First-principles data

CH₃CH(CH₂)CH₃ overlayer on θ-CuAl₂(001) with Al termination, 1.46 nm² cell
functional: RPBE//rev-vdW-DF2
remark: not checked against measurements; the surface itself rearranges
mean formation energy per adsorbate (3.4 per nm², against CH4(g) and H2(g)): 3.11 eV
mean formation energy per adsorbate (4.1 per nm², against CH4(g) and H2(g)): 3.21 eV
mean formation energy per adsorbate (4.8 per nm², against CH4(g) and H2(g)): 3.58 eV
mean formation energy per adsorbate (5.5 per nm², against CH4(g) and H2(g)): 3.93 eV

the MnP-type NiSi(010) / rock-salt TiN(001) junction, listed from the bottom up, matched at 5:16 surface cells, strained by up to 2.4%, each crystal's close-packed rows turned from the last one's by 3°
functional: PBEsol + Landauer transport
remark: the same calculation in r2SCAN missed its lab check on sharp joins of pure metals; an idealized interface; a lower structure may exist
specific resistance: 2.31 fΩ m²
mean electron reflection probability (incident from the lower NiSi): 52.3 %
mean electron reflection probability (incident from the upper TiN): 75.4 %
Landauer conductance per area: 0.2759 ×10¹⁵ S/m²

an isolated pair of neutral Se and Bi atoms, lowest electronic state found, relative to the separate atoms
functional: scalar-relativistic r2SCAN
remark: not checked against measurements
interaction energy (0.35 Å apart): 9682.8 eV
interaction energy (0.4 Å apart): 6696.8 eV
interaction energy (0.45 Å apart): 4727.5 eV
interaction energy (0.5 Å apart): 3372.6 eV
interaction energy (0.6 Å apart): 1821.4 eV
interaction energy (0.7 Å apart): 1062.9 eV

monoclinic gallium oxide, Co-on-Ga substitution, charge -1, spin 3/2, on the Ga site with 6 O at a mean 2.00 Å, about Cs symmetry, nucleus: Co with 6 O at 2.00 to 2.18 Å, part of the defect and with the most spin
functional: hybrid DFT (HSE06)
remark: transition-metal guests' couplings missed their lab check; the orbital term is left out, and may be large
isotropic ⁵⁹Co hyperfine coupling a: -170 MHz
axial ⁵⁹Co hyperfine coupling b (A∥ = a + 2b): -25.2 MHz

a stack of α-In2Se3-type Ga2Se3 (fourfold side up), α-In2Se3-type Ga2Se3 (fourfold side down) and α-In2Se3-type Ga2Se3 (fourfold side up) (bottom to top) in AcBbA BcCaB CbAaC stacking, sites lettered from the bottom, anions in capitals
functional: HSE06-D3(BJ) on r2SCAN+rVV10 geometries
remark: not checked against measurements
electrostatic potential step (vacuum above minus below): 1346.6 mV
out-of-plane 2D polarization (positive upward): 11.923 pC/m

amorphous phase of In-Ga-Zn-O with 1:3:2 cation stoichiometry, Ga atom (neighbours O at 1.83, 1.89 and 1.92 Å; H at 1.60 Å; nearest metal Zn at 2.81 Å; 1.6 Å from the defect) at an O vacancy holding two H (charge 0; as two H on metals; the missing O was bonded to 1 Ga and 3 Zn; nearest metals Ga at 1.8 Å, Zn at 2.0 Å, Zn at 2.2 Å, Zn at 2.2 Å and Ga at 3.0 Å)
functional: DFT (r2SCAN)
remark: not checked against measurements; a learned potential made the glass; with the core hole its sign may differ
initial-state Ga 1s binding-energy shift (relative to its element's mean in the defect-free film): 0.50 eV
initial-state Ga 1s binding-energy shift (relative to the same atom without the defect): 0.28 eV

4H-silicon carbide, B interstitial migration, path: the lowest for long-range travel within one plane, charge +3
functional: hybrid DFT (HSE06)
remark: a rival form or path lies close; not checked against measurements
migration volume (positive if pressure raises the barrier): 3.8 Å³
slope of the migration barrier with tensile biaxial strain in the (001) plane: -60 meV/%
slope of the migration barrier with tensile strain under uniaxial stress along [100] (minimum over orientations): -51 meV/%
slope of the migration barrier with tensile strain under uniaxial stress along [100] (maximum over orientations): 32 meV/%

decomposition of adsorbed Al(C₂H₅)₂Cl to adsorbed Al(C₂H₅)Cl and adsorbed C₂H₅ on Al/Ir-terminated IrAl(110)
functional: rev-vdW-DF2
Al-C distance in the transition state (breaking bond): 2.82 Å
magnitude of the transition state's imaginary frequency (rigid slab): 28 cm-1
net Bader charge on the adsorbate in the transition state: 0.33 e
zero-point correction to the forward barrier: -0.01 eV

Al–F bond cleavage in AlF₂(H₂O)₃-F by HF in aqueous solution, 3 further explicit waters, etchant at 1 mol/L, a path on which the metal first binds the new group
functional: ωB97M-V/SMD//B3LYP-D4
remark: this method missed its lab check; ωB97M-V's barriers on metals are below measured ones
Gibbs energy barrier at 25 °C (largest rise from the reactants or any minimum reached first): 28.6 kJ/mol
log10 of the Eyring rate per bond in s⁻¹ (25 °C, 1 mol/L of etchant): 7.8

YAG (YAG), Ga-on-Al substitution, on the 24d site with 4 O neighbours at a mean 1.77 Å
functional: DFT (r2SCAN)
distance from the Ga atom to its nearest neighbour, O (charge 0): 1.84 Å
displacement of the Ga atom from the lattice site (charge 0): 0.00 Å

cubic sodium thallide [Fd-3m]
functional: DFT (r2SCAN)
remark: the lattice has imaginary phonons at 295 K in one or more functionals
lattice constant a: 7.489 Å
measured: a = 7.473 Å (B32 (NaTl type))

solid Pd(C12H28NP2Te2)2 (C12H28NP2Te2 has SMILES CC(C)P(=[Te])(N=P([Te-])(C(C)C)C(C)C)C(C)C), molecular crystal, space group P-1, 1 formula unit per primitive cell
functional: r2SCAN-D4//rev-vdW-DF2
remark: the same calculation in rev-vdW-DF2 missed its lab check on differences between like compounds
static sublimation energy (no vibrations): 196.9 kJ/mol
sublimation enthalpy at 298 K (estimated as the static energy minus 2RT): 191.9 kJ/mol
D4 dispersion part of the static sublimation energy: 139.6 kJ/mol

orthorhombic Cu2GeSe3 [Imm2], r2SCAN structure, axes a < c < b
functional: r2SCAN + SOC + Boltzmann transport with a constant mean free path
remark: not checked against measurements; it has a gap, or nearly one, in some functional, so may be no metal
transverse orbital magnetoresistance Δρ/ρ (averaged over three axes, with field times mean free path at 100 T nm): 2.3 %
transverse orbital magnetoresistance Δρ/ρ (averaged over three axes, with field times mean free path at 1000 T nm): 93 %
longitudinal orbital magnetoresistance Δρ/ρ (averaged over three axes, with field times mean free path at 100 T nm): 0.64 %
longitudinal orbital magnetoresistance Δρ/ρ (averaged over three axes, with field times mean free path at 1000 T nm): 9.8 %

free pair of neutral lithium and vanadium atoms, lowest electronic state found, relative to the separate atoms
functional: scalar-relativistic PBE0
remark: not checked against measurements
interaction energy (1.3 Å apart): 5.491 eV
interaction energy (1.4 Å apart): 3.962 eV
interaction energy (1.5 Å apart): 2.753 eV
interaction energy (1.6 Å apart): 1.815 eV
interaction energy (1.8 Å apart): 0.556 eV
interaction energy (2 Å apart): -0.185 eV

cubic ScRu₃C [Pm-3m], (110) top surface, current in that plane and perpendicular to [001], single crystal with fully diffuse surfaces
functional: r2SCAN + a Boltzmann size-effect model
remark: not checked against measurements; its bulk resistivity comes from a calculation that missed its lab check
square-wire resistivity at 295 K (5 nm wide): 39.1 μΩ cm
square-wire resistivity at 295 K (10 nm wide): 26.0 μΩ cm
square-wire resistivity at 295 K (20 nm wide): 19.3 μΩ cm

reaction Ru(EtCp)(dmpd)* → Ru(CH3C(CH)CHC(CH2)CH3)(EtCp)* + H* on Ru(0001) precovered with 5.0 O per nm², 1.59 nm² cell, dmpd: 2,4-dimethylpentadienyl
functional: harmonic transition-state theory on RPBE//rev-vdW-DF2
remark: may be too fast, as any rise to the separated fragments isn't counted; the reactant is unbound in this method, so this means little
log10 of the forward rate constant in s⁻¹ (200 °C): -0.2
log10 of the forward rate constant in s⁻¹ (300 °C): 2.1
log10 of the forward rate constant in s⁻¹ (400 °C): 3.7